DFT results

Task: estimate the r2SCAN+rVV10 result for triclinic Sc₂Se₅O₁₃ (space group P-1, #2).
Answer: ΔEf -1.62 eV per atom

Q: What does DFT (r2SCAN) give for Fe7Co4Ga (space group P-1)?
A: The ΔEf is -0.14 eV per atom.

Task: estimate the r2SCAN+rVV10 result for orthorhombic SiTe (space group Cmc2₁, #36).
Answer: ΔEf -0.02 eV per atom

Q: What does DFT-PBEsol give for rhombohedral IrO₃ (space group R-3c, #167)?
A: The ΔEf is -0.64 eV per atom.

Task: estimate the DFT (r2SCAN) result for cubic Sc₂Ti₂O₇ (space group Fd-3m, #227).
Answer: ΔEf -3.50 eV per atom

Q: What does DFT (r2SCAN) give for orthorhombic MnFeSi (space group Pnma, #62)?
A: The ΔEf is -0.35 eV per atom.

Q: What does vdW-DF-cx give for monoclinic Sb₄(TeO₄)(PO₄)₃ (space group Cm, #8)?
A: The ΔEf is -1.66 eV per atom.

Task: estimate the r2SCAN+rVV10 result for cubic ScPt₂In (space group Fm-3m, #225).
Answer: ΔEf -1.01 eV per atom